HSE06 hybrid DFT predicts that the (001) Cu1 Mn1 Pt3 surface (Cmcm, orthorhombic) (5.8 Å thick) (remark: not the ground state) has a work function Φ of 4.9 eV.

DFT (PBEsol) predicts that the (100) Cr4 Mo1 surface (I4/m, tetragonal) (6.5 Å thick) has a work function Φ of 4.5 eV.

r²SCAN+D3(BJ) gives the (10-10) surface of MgPtSn (P-62m) (17.2 Å film) a work function Φ of 4.5 eV.

r2SCAN meta-GGA gives a (110) film of Ca3Mg2Al (about 11 Å thick) a work function Φ of 3.1 eV.

HSE06 hybrid DFT gives the (110) surface of RuSbP (Pmn21) (10.6 Å film) a work function Φ of 4.7 eV.

DFT (PBEsol) predicts that the (110) Co1 Ga1 Li1 Ta1 surface (F-43m, cubic) (10.3 Å thick) has a work function Φ of 3.5 eV.

vdW-DF3-opt1 predicts that the (100) surface of WTaAs3 (C2/m) (11.0 Å film) has a work function Φ of 5.0 eV.

r2SCAN meta-GGA gives the (100) Ga1 Ir2 Si1 Y1 surface (P4/nmm, tetragonal) (8.1 Å thick) a work function Φ of 4.2 eV.

DFT (PBEsol) predicts that the (101) Cu1 Mg4 Ni1 surface (P4/mcc, tetragonal) (8.0 Å thick) has a work function Φ of 3.7 eV.

HSE06 hybrid DFT predicts that the (010) Pd1 Pt4 Zr1 surface (Cmcm, orthorhombic) (17.8 Å thick) has a work function Φ of 4.6 eV.

GAM gives the (0001) B1 La2 Pd6 surface (P-3m1, trigonal) (5.3 Å thick) (remark: doubtful) a work function Φ of 3.4 eV.

optB86b-vdW gives the (10-10) Ge1 Zr2 surface (P-62m, hexagonal) (19.2 Å thick) a work function Φ of 3.8 eV.

HSE06 hybrid DFT gives the (110) surface of Co3Zn (P4/mmm) (8.9 Å film) a work function Φ of 4.1 eV.

HSE06 hybrid DFT gives the (100) Ca1 In1 N1 surface (P4/nmm, tetragonal) (10.9 Å thick) (remark: doubtful) a work function Φ of 3.0 eV.

DFT (PBEsol) predicts that the (110) Al3 Cu1 Ru2 surface (P4/mmm, tetragonal) (8.6 Å thick) has a work function Φ of 4.8 eV.

DFT-LDA predicts that the (001) In2 Ir1 O6 surface (Pnnm, orthorhombic) (17.4 Å thick) has a work function Φ of 5.3 eV.

r2SCAN meta-GGA gives the (110) Cu1 Pt1 Zr4 surface (P4/mmm, tetragonal) (9.3 Å thick) a work function Φ of 3.7 eV.

HSE06 hybrid DFT gives the (111) surface of L12 TaRh3 (Pm-3m) (6.7 Å film) a work function Φ of 5.0 eV.

vdW-DF3-opt1 gives a (010) film of La2AgSi (about 9 Å thick (on the ordered crystal's own axes), with Au for the outermost Ag) a work function Φ of 3.1 eV.

vdW-DF gives the (110) surface of TiTaMo3 (Fmm2) (10.4 Å film) a work function Φ of 3.4 eV.

r2SCAN meta-GGA predicts that the (10-11) Au1 Ni2 Sn4 surface (R-3m, rhombohedral) (7.2 Å thick) has a work function Φ of 4.4 eV.

r2SCAN meta-GGA gives the (010) Co2 Ni1 Si2 Ti1 surface (P2_1/m, monoclinic) (3.6 Å thick) a work function Φ of 4.5 eV.

HSE06 hybrid DFT predicts that the (001) Ba1 Ir2 surface (P4_332, cubic) (8.4 Å thick) has a work function Φ of 3.3 eV.

r2SCAN meta-GGA gives the (100) Co1 Ta5 surface (C2/m, monoclinic) (9.6 Å thick) (remark: doubtful) a work function Φ of 4.1 eV.